DFT results

With HSE06, we obtain for Rh3IrAl4 (P4/mmm) a heat of formation of -1.32 eV per atom.